Computed values

We ran DFT (r2SCAN) on Mn2GaCr3S8 in #166 (at a temperature of 300 K) and found that its a-axis lattice thermal conductivity is 11 W m⁻¹ K⁻¹, its lattice thermal conductivity κ_l in the b direction is 11 W m⁻¹ K⁻¹ and its c-axis lattice thermal conductivity is 11 W m⁻¹ K⁻¹.
When C14 Laves phase TaCo2 (at a temperature of 600 K) is calculated with DFT (r2SCAN) (remark: metallic, and in good metals electrons carry most of the heat; the lattice part leaves out scattering by electrons, so may be too high), the κ_L is 3.9 W m⁻¹ K⁻¹, the κ_lat without phonon-isotope scattering is 3.9 W m⁻¹ K⁻¹, the polycrystalline lattice thermal conductivity (100 nm grain size) is 3.1 W m⁻¹ K⁻¹, the thermal diffusivity of the lattice is 1.2 mm²/s, the constant-volume volumetric heat capacity ρc_v is 3.18 MJ/(m³ K) and the mode-heat-capacity-weighted average anharmonic linewidth as a percentage of frequency is 1.9.